First-principles data

NbPtGa (space group F-43m) / r2SCAN meta-GGA / electronic contribution to the dielectric constant 22.9 / ionic dielectric constant ε_ion 6.31 / optical refractive index 4.79 / birefringence δ 0.000 / normal-incidence reflectivity from ε∞ 0.428 / electronic dipole polarizability 11.5 Å³ per formula unit
rhombohedral Ba4PtO6 (space group R-3c, rhombohedral) / r2SCAN meta-GGA / electronic contribution to the dielectric constant 4.55 / ionic dielectric constant ε_ion 13.2 / optical refractive index 2.13 / birefringence δ 0.052 / normal-incidence reflectivity from ε∞ 0.131 / electronic dipole polarizability 24.9 Å³ per formula unit
monoclinic zinc tetrafluoroborate (space group C2/m, monoclinic) / HSE06 hybrid DFT / electronic contribution to the dielectric constant 1.88 / optical refractive index 1.37 / birefringence δ 0.063 / normal-incidence reflectivity from ε∞ 0.024 / electronic dipole polarizability 6.73 Å³ per formula unit
monoclinic SrCoF6 (space group C2/m, monoclinic) / r2SCAN+U and HSE06 (remark: has imaginary modes) / electronic contribution to the dielectric constant 2.75 / optical refractive index 1.66 / birefringence δ 0.079 / normal-incidence reflectivity from ε∞ 0.061 / electronic dipole polarizability 8.54 Å³ per formula unit / highest polar longitudinal optical phonon frequency 706 cm^-1
tetragonal NiAlCrO4 (space group P4122, tetragonal) / r2SCAN+U and HSE06 / electronic contribution to the dielectric constant 3.98 / ionic dielectric constant ε_ion 4.49 / optical refractive index 1.99 / birefringence δ 0.003 / normal-incidence reflectivity from ε∞ 0.110 / electronic dipole polarizability 8.10 Å³ per formula unit
tetragonal Ba3InS4Cl (space group I4/mcm, tetragonal) / r2SCAN and r2SCAN+rVV10 / electronic contribution to the dielectric constant 4.71 / ionic dielectric constant ε_ion 12.2 / optical refractive index 2.17 / birefringence δ 0.067 / normal-incidence reflectivity from ε∞ 0.136 / electronic dipole polarizability 33.1 Å³ per formula unit
orthorhombic silver copper sulfide (space group Cmcm, orthorhombic) / r2SCAN meta-GGA / electronic contribution to the dielectric constant 9.98 / ionic dielectric constant ε_ion 2.76 / optical refractive index 3.16 / birefringence δ 0.423 / normal-incidence reflectivity from ε∞ 0.270 / electronic dipole polarizability 9.84 Å³ per formula unit
trigonal HfZr2Se6 (space group P-3m1, trigonal) / r2SCAN and r2SCAN+rVV10 / electronic contribution to the dielectric constant 10.3 / ionic dielectric constant ε_ion 25.9 / optical refractive index 3.21 / birefringence δ 0.996 / normal-incidence reflectivity from ε∞ 0.275 / electronic dipole polarizability 41.4 Å³ per formula unit
tetragonal Sr4MnF10 (space group I4/m, tetragonal) / r2SCAN+U and HSE06 / electronic contribution to the dielectric constant 2.17 / ionic dielectric constant ε_ion 6.49 / optical refractive index 1.47 / birefringence δ 0.001 / normal-incidence reflectivity from ε∞ 0.036 / electronic dipole polarizability 15.2 Å³ per formula unit
LiBaBO3 (space group P21/c) / r2SCAN meta-GGA / electronic contribution to the dielectric constant 3.04 / ionic dielectric constant ε_ion 7.69 / optical refractive index 1.74 / birefringence δ 0.085 / normal-incidence reflectivity from ε∞ 0.073 / electronic dipole polarizability 7.30 Å³ per formula unit
cubic bismuth stannate / r2SCAN meta-GGA (remark: has imaginary modes) / electronic contribution to the dielectric constant 5.40 / optical refractive index 2.32 / birefringence δ 0.000 / normal-incidence reflectivity from ε∞ 0.159 / electronic dipole polarizability 21.3 Å³ per formula unit / highest polar longitudinal optical phonon frequency 648 cm^-1
monoclinic ZrNbO4 (space group C2/m, monoclinic) / HSE06 hybrid DFT / electronic contribution to the dielectric constant 5.20 / optical refractive index 2.28 / birefringence δ 0.425 / normal-incidence reflectivity from ε∞ 0.152 / electronic dipole polarizability 11.7 Å³ per formula unit
TlHgAsS3 (space group Cmce) / r2SCAN and r2SCAN+rVV10 / electronic contribution to the dielectric constant 7.50 / ionic dielectric constant ε_ion 11.3 / optical refractive index 2.74 / birefringence δ 0.089 / normal-incidence reflectivity from ε∞ 0.216 / electronic dipole polarizability 24.6 Å³ per formula unit
cubic CaY2O4 (space group Fd-3m, cubic) / HSE06 hybrid DFT / electronic contribution to the dielectric constant 3.28 / optical refractive index 1.81 / birefringence δ 0.000 / normal-incidence reflectivity from ε∞ 0.083 / electronic dipole polarizability 11.4 Å³ per formula unit
triclinic FeW3(PO4)6 (space group P1, triclinic) / HSE06 hybrid DFT / electronic contribution to the dielectric constant 3.40 / optical refractive index 1.84 / birefringence δ 0.031 / normal-incidence reflectivity from ε∞ 0.088 / electronic dipole polarizability 49.5 Å³ per formula unit
cubic Sr2CoTiO6 (space group Fm-3m, cubic) / r2SCAN+U and HSE06 / electronic contribution to the dielectric constant 6.82 / ionic dielectric constant ε_ion 50.8 / optical refractive index 2.61 / birefringence δ 0.000 / normal-incidence reflectivity from ε∞ 0.199 / electronic dipole polarizability 17.7 Å³ per formula unit
rhombohedral MnPd3O8 (space group R-3m, rhombohedral) / HSE06 hybrid DFT / electronic contribution to the dielectric constant 6.99 / optical refractive index 2.64 / birefringence δ 0.208 / normal-incidence reflectivity from ε∞ 0.203 / electronic dipole polarizability 23.8 Å³ per formula unit
trigonal CaMg(SO4)2 (space group P-3m1, trigonal) / HSE06 hybrid DFT / electronic contribution to the dielectric constant 2.43 / optical refractive index 1.56 / birefringence δ 0.032 / normal-incidence reflectivity from ε∞ 0.048 / electronic dipole polarizability 11.4 Å³ per formula unit
rhombohedral hafnium(IV) nitride (space group R-3m, rhombohedral) / HSE06 hybrid DFT / electronic contribution to the dielectric constant 8.06 / optical refractive index 2.84 / birefringence δ 0.187 / normal-incidence reflectivity from ε∞ 0.230 / electronic dipole polarizability 14.1 Å³ per formula unit
Sr5O(AsO4)3 (space group P63/m) / HSE06 hybrid DFT / electronic contribution to the dielectric constant 2.80 / optical refractive index 1.67 / birefringence δ 0.016 / normal-incidence reflectivity from ε∞ 0.063 / electronic dipole polarizability 29.1 Å³ per formula unit
rhombohedral GaMoF6 (space group R-3, rhombohedral) / r2SCAN+U and HSE06 / electronic contribution to the dielectric constant 2.37 / ionic dielectric constant ε_ion 2.85 / optical refractive index 1.54 / birefringence δ 0.016 / normal-incidence reflectivity from ε∞ 0.045 / electronic dipole polarizability 7.62 Å³ per formula unit
trigonal Sr2Bi2Se5 (space group P-3m1, trigonal) / HSE06 hybrid DFT / electronic contribution to the dielectric constant 8.84 / optical refractive index 2.97 / birefringence δ 0.552 / normal-incidence reflectivity from ε∞ 0.247 / electronic dipole polarizability 46.1 Å³ per formula unit
hexagonal RbYTe2 (space group P63/mmc, hexagonal) / HSE06 hybrid DFT / electronic contribution to the dielectric constant 5.61 / optical refractive index 2.37 / birefringence δ 0.294 / normal-incidence reflectivity from ε∞ 0.165 / electronic dipole polarizability 21.3 Å³ per formula unit
monoclinic ZnV3O8 (space group Cm, monoclinic) / HSE06 hybrid DFT / electronic contribution to the dielectric constant 6.05 / optical refractive index 2.46 / birefringence δ 0.280 / normal-incidence reflectivity from ε∞ 0.178 / electronic dipole polarizability 20.6 Å³ per formula unit